DFT results

Al on the Si site (site 1 of 4) in TiSi₂C₃ [Cm] (1 out of 16) was studied in PET-OMat-S (machine-learned potential), where its substitution energy equals 0.82 eV.
Within MACE-MPA-0+D3(BJ) (machine-learned potential), Si on the As site (site 3 of 5) in In₃Al₃PAs₅ [Pm] (1 out of 10) is found to have a substitution energy of 1.28 eV.
Ag on the Cu site in HgBa₂CuO₄ [P4/mmm] (1 out of 4) was studied in PET-MAD-S 1.6 (machine-learned potential), where its substitution energy equals 1.29 eV.
Sc on the W site (site 1 of 3) in W₃MoS₅Te₃ [P3m1] (1 out of 9) was studied in rVV10 (remark: doubtful), where its substitution energy equals -1.06 eV.